crystal & system & functional & remark & formation energy with Fermi level at valence band top (charge 0) [eV] & formation energy with Fermi level in mid gap [eV] \\
\hline
indium antimonide & platinum in an interstitial position (Pt$_{i}$), best-case growth conditions for incorporation, μ_Pt = -1.27 eV with the elemental standard state as zero & r²SCAN+rVV10 with HSE06 band edges & an unsure finite-size correction; a lower state may be missing; not checked against measurements & 2.28 & 2.28 \\